First-principles data

As₂Cu₃GeMn₃ in P-62m, hexagonal by r²SCAN => maximum on-site magnetic moment 4.06 μB, volume magnetization μ0M 0.00 T, magnitude of the spin polarization at the Fermi level 0.0 %, energy change from FM to the most stable non-FM ordering -150 meV per magnetic atom